crystal & symmetry & system & functional & result \\
\hline
Bi$_{3}$Zr$_{5}$ & No. 193 & - & PBE & cell volume per atom 24.1 Å3/atom \\
ScAuO$_{2}$ & No. 166 & - & PBEsol & total magnetic moment per atom 0.00 Bohr magnetons per atom \\
U2CoOs & P213 & - & r²SCAN & modulus of elasticity in shear 52 GPa; elastic modulus (E) 145 GPa \\
Sc$_{4}$Ba$_{3}$O$_{9}$ & No. 139 & - & r²SCAN & bulk elastic modulus 92 GPa \\
AlSbO$_{3}$ & No. 162 & - & PBE & heat of formation -2.15 eV atom⁻¹ \\
Rh$_{3}$Li$_{2}$B$_{2}$ & No. 55 & - & r²SCAN & cell volume per atom 11.0 Å3/atom \\
CuMnBaAs$_{2}$ & No. 131 & - & r²SCAN & heat of formation -0.80 eV atom⁻¹ \\
tetragonal Al$_2$BiAs & I$\bar{4}$2d & - & r2SCAN+rVV10 & heat of formation -0.26 eV atom⁻¹ \\
CdRbGeAs$_{2}$ & No. 2 & - & r²SCAN & mass density 4.96 g/cm^3; energy above the convex hull of competing phases -37 meV per atom; cohesive energy per atom 2.69 eV atom⁻¹ \\
anti-Ruddlesden–Popper Ba4As2O & I4/mmm & - & r²SCAN & mass density 5.14 g/cm^3; energy above the convex hull of competing phases -18 meV per atom; cohesive energy per atom 4.16 eV atom⁻¹ \\
Fe$_{5}$O$_{3}$Cl$_{9}$ & No. 38 & - & r2SCAN+U+rVV10 & mass density 3.18 g/cm^3; energy above the convex hull of competing phases 69 meV per atom \\
NiV2S4 & C2/m & - & r²SCAN & cell volume per atom 16.1 Å3/atom \\
Au$_{2}$Gd$_{2}$La & No. 55 & - & r²SCAN & total magnetic moment per atom 0.00 Bohr magnetons per atom \\
SnNiAs$_{2}$O$_{6}$ & No. 146 & - & r2SCAN+rVV10 & cell volume per atom 13.8 Å3/atom \\
Ge$_{2}$As$_{4}$Te$_{3}$ & No. 164 & - & r2SCAN+rVV10 & cell volume per atom 26.2 Å3/atom \\
rhombohedral WLaN$_{3}$ & - & - & PBE & bulk elastic modulus 169 GPa \\
MnCo2 & P-3m1 & - & r²SCAN & maximum local magnetic moment 3.29 μB; spontaneous magnetization 2.32 T; modulus of the electron spin polarization P(E$_{F}$) 37 %; E(lowest non-FM order) − E(FM) 178 meV per magnetic atom \\
FeSbF$_{8}$ & No. 67 & - & PBE & maximum local magnetic moment 3.84 μB; spontaneous magnetization 0.00 T; E(lowest non-FM order) − E(FM) -199 meV per magnetic atom \\
AlZnRu$_{4}$Ti$_{2}$ & No. 123 & - & r²SCAN & cell volume per atom 13.9 Å3/atom \\
AuHgI$_{3}$ & No. 98 & - & PBE & heat of formation -0.20 eV atom⁻¹ \\
Na$_{2}$KAs & No. 225 & - & r²SCAN & heat of formation -0.51 eV atom⁻¹ \\
Si$_{2}$H$_{6}$Te & No. 2 & - & r2SCAN+D4 & mass density 2.23 g/cm^3 \\
Ta$_{2}$BaKO$_{6}$ & No. 225 & - & r²SCAN & heat of formation -3.07 eV atom⁻¹ \\
LuPdIn & P-62m & no spin & r²SCAN & bulk elastic modulus 101 GPa \\
MoPtSi & Pnma & - & r²SCAN & heat of formation -0.50 eV atom⁻¹ \\
AlFeSb$_{2}$O$_{8}$ & No. 10 & - & HSE06 & cell volume per atom 10.6 Å3/atom \\
SnNiLiO$_{4}$ & No. 74 & - & r²SCAN & heat of formation -1.65 eV atom⁻¹ \\
HfK$_{2}$I$_{6}$ & No. 87 & - & HSE06 & calculated bandgap energy 3.07 eV \\
Ir$_{3}$Hf$_{4}$ & No. 220 & - & PBE & mass density 15.80 g/cm^3; energy above the convex hull of competing phases 216 meV per atom; cohesive energy per atom 7.44 eV atom⁻¹; electronic density of states at the Fermi level N(E$_{F}$) 1.17 per eV per atom \\
CoMnCaGe$_{2}$ & No. 123 & - & PBE & maximum local magnetic moment 2.22 μB; spontaneous magnetization 0.00 T; modulus of the electron spin polarization P(E$_{F}$) 0.0 %; E(lowest non-FM order) − E(FM) -10 meV per magnetic atom \\
PdLa$_{4}$O$_{7}$ & No. 12 & - & GW (G0W0@r2SCAN) & calculated bandgap energy 2.11 eV \\
LuHS$_{2}$ & No. 36 & - & r2SCAN+rVV10 & heat of formation -1.51 eV atom⁻¹ \\